1. BaCaZnS3 (Cmcm), neutral Ca vacancy, 36-atom cell: r2SCAN+D3(BJ)-ATM (remark: doubtful: the moment doesn't fit the electron count, so bands are partly filled on this k-mesh) net spin moment of the cell 1.5 μB, largest spin moment on one atom 0.181 μB
2. CuMg₂O₆Te (P1), V_Mg× defect (6-fold site), 30-atom supercell: TASK (remark: doubtful) net spin moment of the cell 3 μB
3. Ba3Y4O9 (R3), Pt substituting for Y (site 2 of 4), 1 in 8: GGA-PBEsol net spin moment of the cell 1 μB, largest spin moment on one atom 0.402 μB
4. tetragonal silicon disulfide, Fe_Si defect, doped with 6.25% iron: WC net spin moment of the cell 4 μB, largest spin moment on one atom 3.047 μB
5. orthorhombic perovskite BTO, Cd_Ti defect, site fraction 1/8: r2SCAN+D3(BJ)-ATM (remark: doubtful: the moment doesn't fit the electron count, so bands are partly filled on this k-mesh) net spin moment of the cell 1.353 μB, largest spin moment on one atom 0.161 μB
6. GeK₃Se₃ (C2/m), Ga_Ge defect, site fraction 1/4: GGA-PBEsol (remark: doubtful) net spin moment of the cell 0.500 μB, largest spin moment on one atom 0.059 μB
7. Al₃InTe₄ (P6₃mc), Bi_Te defect (site 1 of 4), site fraction 1/24: rVV10 (remark: doubtful: the moment doesn't fit the electron count, so bands are partly filled on this k-mesh) net spin moment of the cell 0.556 μB, largest spin moment on one atom 0.063 μB
8. WCl4 (C2/m), neutral W vacancy, 40-atom cell: r2SCAN+rVV10 net spin moment of the cell 0.000 μB
9. Mg₅SSe₄ (Immm), Sb_S defect, site fraction 1/7: PBEsol+SOC (remark: doubtful: the moment doesn't fit the electron count, so bands are partly filled on this k-mesh) net spin moment of the cell 0.882 μB, largest spin moment on one atom 0.187 μB, largest orbital moment on one atom, in size 0.011 μB
10. Ca₂Sb₂O₇ (calcium pyroantimonate) (Fd3̄m), Ge_Sb defect, site fraction 1/8: r²SCAN (remark: doubtful) net spin moment of the cell 1 μB
11. γ-GeSe₄Sr₂, P_Se defect (3-fold site), site fraction 1/16: r2SCAN+D3(BJ) net spin moment of the cell 1 μB, largest spin moment on one atom 0.422 μB
12. AlAsInSb (R3m), Cd_In defect (next to 1 As and 3 Sb), site fraction 1/8: LDA (remark: doubtful: the moment doesn't fit the electron count, so bands are partly filled on this k-mesh) net spin moment of the cell 0.620 μB, largest spin moment on one atom 0.143 μB
13. RuI₃ (ruthenium(III) iodide), Co_Ru defect in a sheet, site fraction 1/8: GGA-PBEsol (remark: doubtful: the moment doesn't fit the electron count, so bands are partly filled on this k-mesh) net spin moment of the cell 3.568 μB, largest spin moment on one atom 0.576 μB
14. Al₅Ga₂Sb₇ (R3m), Pb_Al defect (site 3 of 5), doped with 6.67% lead: N12 (remark: doubtful) net spin moment of the cell 0.320 μB, largest spin moment on one atom 0.030 μB
15. zinc-blende InAs (F-43m), Na substituting for In, 1 in 16: r²SCAN (remark: doubtful: the moment doesn't fit the electron count, so bands are partly filled on this k-mesh) net spin moment of the cell 0.889 μB, largest spin moment on one atom 0.097 μB
16. InAl5P3Sb3 (P3m1), neutral Sb vacancy (site 1 of 3), 48-atom cell: SCAN (remark: doubtful) net spin moment of the cell 1 μB
17. keatite (SiO2) (P43212), Fe substituting for Si (site 1 of 2), 1 in 12: HLE17 (remark: doubtful: the run may have ended in a false, metastable or unconverged electronic or spin state) net spin moment of the cell 2 μB, largest spin moment on one atom 2.034 μB
18. PtN2 (Pa-3), Mo substituting for Pt, 1 in 16: TASK (remark: doubtful: the moment doesn't fit the electron count, so bands are partly filled on this k-mesh) net spin moment of the cell 2.54 μB, largest spin moment on one atom 2.314 μB
19. Ba3Hf2ZrO9 (P-3m1), N substituting for O (next to 1 Hf and 1 Zr), 1 in 18: r²SCAN net spin moment of the cell 1 μB, largest spin moment on one atom 0.701 μB
20. CoO₆ReSr₂ (P2₁/c), F_O defect (site 1 of 3), site fraction 1/24: r²SCAN (remark: not the ground state; doubtful) net spin moment of the cell 7 μB, largest spin moment on one atom 2.590 μB
21. Sb2VO5 (P-1), Bi substituting for Sb, 1 in 8: GGA-PBEsol net spin moment of the cell 0.000 μB, largest spin moment on one atom 0.880 μB
22. hcp iron, Al_Fe defect, site fraction 1/36: v2-sregTM (remark: doubtful: the cells may be in different spin or electronic states, so their differences needn't come from the stated change) net spin moment of the cell 4.271 μB
23. In8P3As5 (P3m1), Hg substituting for In (site 3 of 8), 1 in 24: GGA-PBEsol (remark: doubtful) net spin moment of the cell 0.106 μB, largest spin moment on one atom 0.012 μB
24. PbRuTeO6 (P312), neutral Li interstitial, 27-atom cell: LDA net spin moment of the cell 5.004 μB, largest spin moment on one atom 1.181 μB
25. HgS₅Zn₄ (I4̄), V_Hg× defect, 40-atom supercell: r2SCAN+D4 (remark: doubtful: the moment doesn't fit the electron count, so bands are partly filled on this k-mesh) net spin moment of the cell 1.171 μB, largest spin moment on one atom 0.123 μB
26. Cd₅Hg₃Se₂Te₆ (Pmm2), Sb_Te defect (site 2 of 4), site fraction 1/12: HSE (remark: doubtful) net spin moment of the cell 0.000 μB, largest spin moment on one atom 0.000 μB
27. FO₄RbS (P1̄), Cl_O defect (site 4 of 4), site fraction 1/16: optB88-vdW net spin moment of the cell 1.001 μB, largest spin moment on one atom 0.437 μB
28. MnCN₂ (manganese carbodiimide) (R3̄m), O_N defect, site fraction 1/16: OFR2 (remark: doubtful) net spin moment of the cell 0.060 μB, largest spin moment on one atom 4.309 μB
29. Se₄TeZr (P2/m), Zr-site vanadium, site fraction 1/4: vdW-DF-cx net spin moment of the cell 1 μB, largest spin moment on one atom 1.294 μB
30. 8H-zinc sulphide, I_S defect (site 4 of 4), doped with 3.12% iodine: GGA-PBEsol (remark: doubtful: the moment doesn't fit the electron count, so bands are partly filled on this k-mesh) net spin moment of the cell 0.774 μB, largest spin moment on one atom 0.038 μB
31. CoLi₂S₄Sn (Pc), Zn_Li defect (site 2 of 2), site fraction 1/8: r2SCAN+rVV10 net spin moment of the cell 11 μB, largest spin moment on one atom 2.372 μB
32. BaCrF₈Sn₂ (P1̄), Cu_Sn defect, site fraction 1/6: r²SCAN net spin moment of the cell 11 μB, largest spin moment on one atom 3.135 μB